Simulation summary

r2SCAN+rVV10 run on FeTa2Se5 in Cmcm finished: compression modulus = 36 GPa
r2SCAN run on magnesium indium niobium nitride (Mg2InNbN4) in Pmn21 finished: compression modulus = 136 GPa
r2SCAN+U run on BaTbMn2O5 in P4/nmm finished: compression modulus = 131 GPa
r2SCAN+rVV10 run on pertechnetyl fluoride (TcO3F) in P21/c finished: compression modulus = 26 GPa
r2SCAN run on zinc indium sulfide (Zn5In2S8) in I-4m2 finished: compression modulus = 59 GPa
r2SCAN run on intermetallic La2AgGa3 in P3m1 finished: compression modulus = 66 GPa
r2SCAN+rVV10 run on C3H5BrCuN3S in P21/c finished: compression modulus = 16 GPa
r2SCAN run on LaRh3C in Pm-3m finished: compression modulus = 192 GPa
r2SCAN run on Ca2Fe2CP2 in C2/m finished: compression modulus = 73 GPa
r2SCAN run on intermetallic Sr3Zn2In2 in C2/m finished: compression modulus = 32 GPa
r2SCAN run on intermetallic Y4PdGa3 in Pmm2 finished: compression modulus = 74 GPa
r2SCAN run on copper zinc germanide (Cu3ZnGe) in R-3m finished: compression modulus = 110 GPa
r2SCAN run on Y2Hf3Zn2 in R3m finished: compression modulus = 80 GPa
r2SCAN+U run on magnesium nickel manganese oxide (Mg3Ni3MnO8) in R-3m finished: compression modulus = 167 GPa
r2SCAN run on intermetallic Rh2PdSn4 in C2/m finished: compression modulus = 102 GPa
r2SCAN run on intermetallic Mg2AgIn8 in P4/mmm finished: compression modulus = 46 GPa
r2SCAN+rVV10 run on barium palladium arsenide (BaPd2As) in I41/amd finished: compression modulus = 72 GPa
r2SCAN run on SrCaPd2Ga2 in P-3m1 finished: compression modulus = 54 GPa
r2SCAN run on CuCrZrS4 in P2/m finished: compression modulus = 73 GPa
r2SCAN run on intermetallic Ti3PdZn2 in P4mm finished: compression modulus = 137 GPa
r2SCAN run on Na4MgGe2Se6 in C2 finished: compression modulus = 30 GPa
r2SCAN run on YCoZn in C2/m finished: compression modulus = 85 GPa
r2SCAN+rVV10 run on Ga2TeS2 in I41md finished: compression modulus = 33 GPa
r2SCAN run on Ti6ZnSn in Pm-3 finished: compression modulus = 112 GPa